Computed values

At the r2SCAN+rVV10 level, orthorhombic In3NbP2Cl2 (Fmm2, no. 42) shows a calculated E_g of 0.00 eV.
According to DFT (LDA), rhombohedral ZrGeO4 (R-3m, no. 166) has a calculated E_g of 1.79 eV.
According to DFT (r2SCAN), trigonal ordered SnS0.25Se1.5Te0.25 (P3m1, no. 156) (uniaxial [11-20] strain of +4.5%) has a DOS within ~0.4 eV of E_F of 0.123 states/eV per atom.
According to rVV10, C4H12CdI2N4Se4 (Fdd2) (remark: doubtful) has a m_h* (harmonic average over directions) of 2.082 m₀.